Computed values

| Crystal | System | Theory | Remark | Shortest hydrogen-bond length from H to its acceptor (accepted from O) [Å] | Height above the adsorbate-free surface's top heavy atom [Å] |
|---|---|---|---|---|---|
| am-Al2O3 with a surface OH concentration of 7.2 per nm² | Cl atom (no bond to the surface; accepting 3 H bonds from O) of reacted SiMeCl3 (split into CH3Cl2Si (on O) and Cl (with no bond to the surface)), coverage 0.90 per nm² | r2SCAN+rVV10 | one small patch, and a learned potential made the glass; the surface is metastable, as it has a lower form; other products may be lower | 1.88 | -0.6 |